DFT results

- NaPS2 (space group C2/c, #15), in the NaAsS2 lattice: N12 lowest zone-center optical phonon frequency (negative if imaginary) -183.3 cm^-1
- BeCdGe2P4 (space group I-4): PBEsol lowest zone-center optical phonon frequency (negative if imaginary) 88.71 cm^-1
- Fe2BiSbO8 (space group Immm, #71), +1.6% axial strain in the [100] direction: TASK magnetic moment 0.0 μ_B/atom
- Ag2CuIn (space group I4/mmm, #139), in the Pd2CuIn lattice: PBEsol ρλ perpendicular to the c-axis 8.351 10⁻¹⁶ Ω m², ρ × λ parallel to the c axis 7.705 10⁻¹⁶ Ω m²